DFT results

| crystal | symmetry | functional | result |
|---|---|---|---|
| tetragonal Zn2SeTe | #122 | PET-OMat-S (machine-learned potential) | Hill shear modulus 23.59 GPa; isotropic Young's modulus in the Voigt–Reuss–Hill (VRH) scheme 60.79 GPa; elastic tensor component C11 67.62 GPa; elastic tensor component C12 37.66 GPa; elastic tensor component C13 38.38 GPa; elastic tensor component C33 67.51 GPa |
| monoclinic Zr3Ti6CN2 | #12 | PET-MAD-S 1.6 (machine-learned potential) | Hill shear modulus 81.44 GPa; isotropic Young's modulus in the Voigt–Reuss–Hill (VRH) scheme 202.3 GPa; ω_max(Γ) of the simulation cell 636.4 1/cm; excess enthalpy over a mechanical mixture of Cmmm ZrTi2N and Cmmm ZrTi2C -4.719 meV/atom; Poisson's ratio (Voigt–Reuss–Hill average) 0.242; longitudinal sound speed in the polycrystalline material 6.634 km s⁻¹ |
| triclinic BaPb3Ga4O10 (barium lead gallium oxide) | #1 | DFT (r2SCAN) | Hill shear modulus 31.41 GPa; isotropic Young's modulus in the Voigt–Reuss–Hill (VRH) scheme 81.39 GPa; Poisson's ratio (Voigt–Reuss–Hill average) 0.296; longitudinal sound speed in the polycrystalline material 3.880 km s⁻¹; polycrystalline shear wave velocity 2.090 km s⁻¹ |
| trigonal MgHg5Se4Te2 | #156 | DFT-PBEsol | Hill shear modulus 13.04 GPa; isotropic Young's modulus in the Voigt–Reuss–Hill (VRH) scheme 35.73 GPa; elastic tensor component C11 65.31 GPa; elastic tensor component C12 40.81 GPa; elastic tensor component C13 32.10 GPa; elastic tensor component C33 72.25 GPa |
| monoclinic PbCd3Se2Te2 | #8 | PET-OMAD-S (machine-learned potential) | Hill shear modulus 10.22 GPa; isotropic Young's modulus in the Voigt–Reuss–Hill (VRH) scheme 27.60 GPa; Poisson's ratio (Voigt–Reuss–Hill average) 0.349; longitudinal sound speed in the polycrystalline material 2.667 km s⁻¹; polycrystalline shear wave velocity 1.283 km s⁻¹; Debye temperature Θ_D from the average sound velocity 135.3 K |
| TiNb2Sb | Ama2 | PET-OMat-S (machine-learned potential) | Hill shear modulus 53.96 GPa; isotropic Young's modulus in the Voigt–Reuss–Hill (VRH) scheme 143.4 GPa; Poisson's ratio (Voigt–Reuss–Hill average) 0.329; longitudinal sound speed in the polycrystalline material 5.149 km s⁻¹; polycrystalline shear wave velocity 2.598 km s⁻¹; Debye temperature Θ_D from the average sound velocity 328.2 K |
| tetragonal Hf2V2CN3 | #123 | SevenNet-0 (machine-learned potential) | Hill shear modulus 86.19 GPa; isotropic Young's modulus in the Voigt–Reuss–Hill (VRH) scheme 236.9 GPa; elastic tensor component C11 452.3 GPa; elastic tensor component C12 281.9 GPa; elastic tensor component C13 189.1 GPa; elastic tensor component C33 604.5 GPa |
| CuZn2Ga | P63/mmc | PET-OMat-S (machine-learned potential) | Hill shear modulus 22.47 GPa; isotropic Young's modulus in the Voigt–Reuss–Hill (VRH) scheme 61.50 GPa; elastic tensor component C11 115.8 GPa; elastic tensor component C12 80.79 GPa; elastic tensor component C13 39.14 GPa; elastic tensor component C33 151.5 GPa |